{"compound": "hydroxylated m-HfO2(-111) surface (OH coverage: 2.3 nm⁻² terminal, 2.3 nm⁻² bridging)", "system": "band of the rock of CH2 bonded to C and S (mixed with the rock of CH3 bonded to C; one mode per cell) at the reacting site after the step OH* + EtSH → SEt* + H2O, 1.3 nm² cell", "method": "PBEsol", "remark": "such values missed their lab check in r2SCAN+rVV10; the product may have lower forms", "harmonic frequency ω [cm^-1]": 733}
{"compound": "gaseous BiF4", "system": "name: bismuth tetrafluoride", "method": "CCSD(T)//ωB97X-D3(BJ)", "remark": "not checked against measurements", "vertical ionization energy [eV]": 11.19, "IE_ad [eV]": 10.83, "VEA [eV]": 4.46, "AEA [eV]": 5.42, "vertical detachment energy (VDE) of the anion [eV]": 5.94}